Pd3Ta4Te16 (C2/m, no. 12), r2SCAN-optimized geometry with lattice parameters b < c < a | PBEsol + Boltzmann transport with a constant relaxation time (remark: the same calculation in r2SCAN missed its lab check on Hall coefficients for a constant mean free path; without dispersion, so weakly bound layers or chains may lie too far apart; the mean Hall coefficient's sign depends on the scattering that is assumed; may not be converged; so anisotropic that a polycrystal's value can lie far from the mean) | low-field ordinary Hall constant at 295 K, averaged over field directions (positive if hole-like) -1.21 ×10⁻¹⁰ m³/C
ordered Ga0.25Al0.75P (P-43m, no. 215), Cr interstitial defect, ordered phase of the alloy | r2SCAN with HSE06 band edges (remark: a lower state may be missing; a charge may not be stable) | 0–0 transition energy for electron capture starting from charge state +2 2.08 eV | E_rel (e⁻ capture at q = +2) 0.15 eV | ⟨ħω⟩ (e⁻ capture, initial q = +2) 48 meV | lower bound on the Huang–Rhys factor S for electron capture in charge state +2 3.2 | classical energy barrier to non-radiative electron capture by the defect in charge state +2 6.09 eV | PL band width W(300 K) for electron capture by the +2 state 0.24 eV
beta-Ga2O3 (C2/m, no. 12), Pd atom occupying a Ga lattice site, charge +1, on the Ga site with 6 O at 1.94 to 2.07 Å, atom: O with 2 Ga at 1.86 to 1.97 Å and 1 Pd at 1.99 Å, 2.0 Å from the defect | r2SCAN ΔSCF (remark: such values missed their lab check) | O 1s binding energy shift with respect to the corresponding site in the pristine bulk 0.59 eV | O 1s BE shift referenced to the mean over O sites in the pristine host 0.37 eV | initial-state contribution to the O 1s core-level shift relative to the same site in the perfect crystal 1.13 eV | final-state term of the O 1s CLS (referenced to the equivalent site in the defect-free bulk) -0.54 eV
transfer of one hydrogen atom from Si2H6* to the surface, leaving SiH3SiH2*, on NiSi(111) (Ni/Si-terminated, 2.6 preadsorbed PF3/nm²), A = 1.16 nm² | rev-vdW-DF2 (remark: this method missed its lab check on clean surfaces' barriers; the layer rearranges into a higher form than its reference, and a lower one may exist) | reaction barrier measured from the adsorbed reactant 0.41 eV | activation barrier for the back reaction starting from separately adsorbed products 1.66 eV
monoclinic HfO2 (P21/c, no. 14), complex formed by a Lu atom occupying a Hf lattice site and a Ti atom occupying a Hf lattice site, charge 0, spin 1/2, about C1 symmetry, nucleus: Ti with 7 O at 1.82 to 2.24 Å, part of the defect, 2.08 Å from the atom with the most spin | DD-PBE0 on HSE06 geometries (remark: not checked against measurements) | e²qQ/h of ⁴⁷Ti 21.7 MHz
second transition state in the aqueous cleavage of the B-O bond of B(OH)2-OSi(OH)3 (a cluster model of borosilicate glass) by HF, 1 further explicit water, etchant at 1 mol/L, associative path; at this point: H transfer | ωB97M-V/SMD//B3LYP-D4 | WBI of the B–O bond to the leaving group 0.76 | central B atomic charge (IAO) 0.93 e | intrinsic atomic orbital (IAO) charge of the departing oxygen -0.92 e
Ga_Al near the a-Al2O3/a-In3GaZn2O8 interface, interface 1, depth 0.5 Å into a-Al2O3, 4 oxygen neighbors | TASK (remark: one site in one model; shallow levels aren't counted) | stable charge state q for any E_F in the a-In3GaZn2O8 gap 0.00 e
hydroxylated wurtzite ZnO(0001), with 5.6 bridging OH per nm², surface O atom (bonded to H and Zn, and to Sn of the adsorbate; 0.7 Å above the adsorbate-free surface's top heavy atom) beside the adsorbed product of the step O-Sn(OMe)3* + H2O → O-Sn(OH)(OMe)2* + MeOH (earlier: Sn(OMe)4 monomer binds at O-H and loses OMe as MeOH), coverage 0.92 per nm² | r2SCAN on r2SCAN+rVV10 geometries (remark: the slab has an unscreened polarization field; the product may have lower forms) | net Bader charge of the oxygen atom in the ground state -1.27 e | Bader charge on core-ionised O, counting the hole's positive charge -0.82 e
Si (Fd-3m, no. 227), Zn interstitial at the 90° Shockley partial dislocation, Burgers vector 1/6⟨112⟩, line along ⟨110⟩, glide plane (111), core structure: glide set, with the single-period reconstruction, one defect per 15.4 Å of line | r²SCAN | d_NN(Zn), bulk, q = +1 2.46 Å | Löwdin atomic charge on Zn in the bulk (q = +1) 1.24 e | Hirshfeld moment on the Zn atom in the bulk crystal (q = +1) 0.15 Bohr magnetons
Ge(C6H4O2)2(OH)2²⁻ ion in water solution, octahedral, singlet, ligand bound by 4 phenolic O; ligand, in any protonation state: catecholate | ωB97M-V/SMD//B3LYP-D4 with no outer waters | lowest Wiberg bond order from Ge to the ligand's phenolic O 0.48 | highest Wiberg bond order from Ge to the ligand's phenolic O 0.50 | Wiberg index W_Ge–OH 0.61
Ta (Im-3m, no. 229), diffusion of interstitial Ir | r²SCAN | QTAIM (Bader) net atomic charge of Ir at the saddle point -1.93 e | magnetic moment of Ir at the transition state 0 Bohr magnetons | defect relaxation volume in the saddle-point configuration 24.5 Å3 | nearest iridium-tantalum distance at the transition state 2.35 Å
amorphous In-Ga-Zn oxide (In:Ga:Zn = 1:3:6), 84 O atoms, defect-free, quenched sample 5 | r²SCAN (remark: such values missed their lab check; a learned potential made the glass) | all-site mean magnitude of C_Q (e²qQ/h) for ¹⁷O 3.36 MHz | mean oxygen-17 quadrupolar coupling magnitude C_Q for the 32 atoms with 3 metal nearest neighbours 4.60 MHz | mean oxygen-17 quadrupolar coupling magnitude C_Q for the 51 atoms with 4 metal nearest neighbours 2.63 MHz